{"compound": "15R-ZnS", "space_group": "R3m, rhombohedral", "method": "optB86b-vdW+U", "theoretical direct gap Eg,dir [eV]": 2.451, "measured": "ZnS (β, F-43m): band gap 3.6 eV (0 K)"}
{"compound": "YSc2InN4", "space_group": "Pmm2", "system": "+2% biaxial strain in the (010) plane", "method": "PBEsol", "theoretical direct gap Eg,dir [eV]": 0.576}
{"compound": "Ge2In2STe4", "space_group": "P-3m1", "system": "on the lattice of Sn2In2STe4", "method": "HSE06", "theoretical direct gap Eg,dir [eV]": 0.669}
{"compound": "Zr2N2O", "space_group": "I4/mmm, tetragonal", "method": "TASK", "theoretical direct gap Eg,dir [eV]": 2.809}
{"compound": "cubic double perovskite Ba2ZnWO6", "method": "DD-RSH-CAM", "theoretical direct gap Eg,dir [eV]": 5.688}
{"compound": "Rb2MgGeTe4", "space_group": "I-42m, tetragonal", "system": "+1.6% biaxial strain in (100), no Poisson relaxation", "method": "HSE06", "theoretical direct gap Eg,dir [eV]": 1.767}
{"compound": "Zr3N4", "space_group": "R-3m, rhombohedral", "system": "+1.6% isotropic strain within the (0001) plane", "method": "evGW0@r2SCAN", "theoretical direct gap Eg,dir [eV]": 1.562, "measured": "unstrained Zr3N4 (cubic Th3P4 type, I-43d): band gap 1.6 eV (direct; spectroscopy combined with theory, soft X-ray spectroscopy)"}
{"compound": "Ca2LaNbO6", "space_group": "R3", "system": "+2% biaxial strain in the (0001) plane, other dimensions held", "method": "HSE06", "theoretical direct gap Eg,dir [eV]": 5.347}
{"compound": "Mg2SiSe4", "space_group": "Fd-3m, cubic", "system": "at a pressure of 1.5 GPa", "method": "r2SCAN", "theoretical direct gap Eg,dir [eV]": 0.644}
{"compound": "ScAlN2", "space_group": "P3m1, trigonal", "system": "ε_[11-20] = -0.75%, uniaxial", "method": "WC", "theoretical direct gap Eg,dir [eV]": 3.070}
{"compound": "YFI2", "space_group": "P6_3/mmc, hexagonal", "method": "r2SCAN+D3(BJ)", "theoretical direct gap Eg,dir [eV]": 2.997}
{"compound": "MgLaNO", "space_group": "Pmc2_1, orthorhombic", "method": "DD-r2SCANH", "theoretical direct gap Eg,dir [eV]": 2.676}